amorphous SiO2/HfO2 with a dipole layer of Lu oxide was studied in r2SCAN meta-GGA (remark: a learned potential made the glass), where its shift in threshold voltage equals -0.252 V, its thickness increase equals 2.47 Å and its energy per cation with respect to the bulk crystalline oxide equals 0.138 eV.